Simulation summary

| Formula | Symmetry | Functional | Remark | Mixing enthalpy with respect to Pm In3NP2 and Pm Al3NP2 [meV per atom] |
|---|---|---|---|---|
| monoclinic Al2InNP2 | Pm | DFT (LDA) | doubtful: it includes the strain energy of another functional's geometry | 23.23 |